a-SiO2 slab with 4.1 surface OH per nm², reaction C11H19O2* + H* → Hthd at a full inhibitor layer of 2,2,6,6-tetramethyl-3,5-heptanedione (enol) (bound by Hthd + OH* → C11H19O2* + H2O; 1.4 per nm²), lateral cell area: 1.45 nm² by rev-vdW-DF2//r2SCAN+rVV10 (remark: r2SCAN+rVV10 missed its lab check on layers' densities and losses; one patch of a glass that a learned potential made; the reference surface relaxed to a lower form; the slab has a lower form) → energy barrier to reaction 2.20 eV, heat of reaction at the DFT energy level (ΔE), to adsorbed products 2.04 eV, reaction energy to the separated products 3.07 eV, product desorption energy 1.03 eV
In-doped wurtzite AlN with In on 8.33% of cation sites, filling adjacent (0001) planes one after another, Al44In4N48 supercell, cell shape and volume relaxed to zero stress by PBEsol (remark: not checked against measurements) → lattice parameter a 3.145 Å, unit-cell dimension along the c axis 5.055 Å
LuSi [Cmcm, #63], 0.2 at.% Si-rich by r2SCAN + transition-state theory with r2SCAN vibrations (remark: this method missed its lab check on diffusion in compounds; a lower path may exist) → activation energy for net-transport (non-tracer) diffusion of Si along the c axis at 300 °C 2.13 eV, base-10 logarithm of the net-transport diffusion coefficient of silicon along [001], as distinct from its tracer value, in cm²/s at 100 °C -35.0, base-10 logarithm of the net-transport diffusion coefficient of silicon along [001], as distinct from its tracer value, in cm²/s at 300 °C -25.0, base-10 logarithm of the net-transport diffusion coefficient of silicon along [001], as distinct from its tracer value, in cm²/s at 400 °C -22.2, D0 of Si for net transport (not tracer), ∥ c 5e-07 cm²/s, ΔV* for Si diffusion ∥ c (net transport, not tracer) 1.18 atomic volumes
C2H4 on (010)-oriented ScSi with a mixed Sc/Si terminating layer (crystal axes chosen so that c < a < b) by detailed balance with unit sticking on r2SCAN+rVV10//rev-vdW-DF2 (remark: the same calculation in rev-vdW-DF2 missed its lab check on binding energies) → log10(k_des/s⁻¹) at 200 °C 5.3, log10(k_des/s⁻¹) at 300 °C 7.2, log10(k_des/s⁻¹) at 400 °C 8.4
monoclinic HfO2(010) film with W(110) top and bottom electrodes and 5.6 × 10¹⁴ cm⁻² of extra oxygen, W atom (bonded to 2 O at 2.18 to 2.35 Å and 7 W at 2.59 to 3.15 Å; 2.7 Å from the defect's centre; in the electrode's outer plane) at a W vacancy (in the electrode's outer plane) in a stack by PBEsol ΔSCF on r2SCAN geometries (remark: atoms' shifts narrowly missed their lab check; one small model of the interface) → W 4f CLS vs. the same atom with the defect absent 0.36 eV, initial-state W 4f binding energy shift relative to the same atom in the defect-free structure 0.46 eV, W 4f chemical shift due to final-state effects, relative to the same atom in the defect-free system -0.10 eV
Pd2Si [P-62m], free-standing 0.79 nm diameter [0001] nanowire, 12 atoms per repeat, as Pd8Si4 by r2SCAN → Fermi-level DOS per atom 0.380 states/(eV atom)
CHF3 adsorbed on bare β-Si3N4(0001), coverage 0.67 per nm², intact by RPBE-D3//r2SCAN+rVV10 (remark: not checked against measurements; the surface is metastable, as it has a lower form; at best metastable, as a reacted form is lower in r2SCAN+rVV10) → adsorption energy (negative if bound) -0.56 eV
low-density a-InGaZnO4 (ρ = 5.24 g/cm³), O atom (bonded to 1 In and 2 Zn; 3.82 Å from the defect) at interstitial H (charge +1; as a hydroxyl; nearest metals Zn at 2.5 Å, Zn at 2.6 Å, Zn at 2.6 Å, In at 2.7 Å and In at 3.2 Å) by HSE06 on r2SCAN geometries (remark: such values missed their lab check; a learned potential made the glass; includes a lasting rearrangement of the glass) → ¹⁷O QCC (C_Q) 5.16 MHz
gas-phase dissociative ionization e⁻ + IrCp(C2H4)(CO) → Ir(C2H4)(CO)⁺ + Cp + 2 e⁻ by PBE0-D3(BJ)//ωB97X-D3(BJ) (remark: not checked against measurements) → Eth (thermochemical, 0 K) 11.81 eV
the aqueous equilibrium [GeCl3(OH)] + H2O ⇌ [GeCl3(OH)2]⁻ + H⁺ by DLPNO-CCSD(T)/CBS//B3LYP-D4 plus ωB97M-V/SMD solvation with no outer waters and a literature proton hydration energy (remark: the same calculation in ωB97M-V/SMD missed its lab check; the method's mean absolute error on like measurements is 4.4 log units) → dissociation constant (pKa, 25 °C) 2.1
Ta in place of Ga at the 180° domain wall on (21-30) in wurtzite GaN, an IDB* with a kink every 2½ cells, whose step moves those kinks, charge +2, one defect per 87 Å² of wall by r2SCAN on r2SCAN+rVV10 geometries (remark: not checked against measurements) → DW migration barrier, defect-free, same wall area 1.135 eV
zinc-blende GaP, P self-interstitial, charge 0, spin 1/2, about Cs symmetry, nucleus: P with 4 Ga at 2.32 to 2.36 Å, 3.79 Å from the atom with the most spin, mean of 2 alike by HSE06 (remark: the isotropic part lacks core polarization) → isotropic hfcc a(³¹P) 46.4 MHz, b(³¹P) (A∥ = a + 2b) 5.67 MHz
hydroxylated monoclinic ZrO2(-111), with 4.5 bridging OH per nm², reaction O-H* + MoO2Cl2 → O-MoOCl2(OH)*, 1.33 nm² cell by optB88-vdW//r2SCAN+rVV10 (remark: r2SCAN+rVV10 missed its lab check on barriers) → transition-state level, with the zero of energy at the separated reactants -1.22 eV
an isolated pair of neutral Mo and Te atoms, lowest electronic state found, classical scattering by the repulsive part of the potential, Te striking Mo at rest, by laboratory energy by scalar-relativistic r2SCAN (remark: not checked against measurements) → nuclear stopping cross-section Sn(E) at E = 233 eV 636 eV Å², nuclear stopping cross-section Sn(E) at E = 699 eV 1200 eV Å², nuclear stopping cross-section Sn(E) at E = 2330 eV 2180 eV Å², nuclear stopping cross-section Sn(E) at E = 6990 eV 3550 eV Å²
gaseous CoO(OH)⁻, anion of: hydroxooxocobalt by ωB97M-V//ωB97X-D3(BJ) → GS spin multiplicity 4
gas-phase reaction CH3CHCCCH2 → CH3CCCCH + H2 by r2SCAN+rVV10//PBE0-D3(BJ) (remark: the same calculation in ωB97M-V missed its lab check on main-group barriers) → Eyring activation enthalpy at 298 K (single step) 321.5 kJ mol⁻¹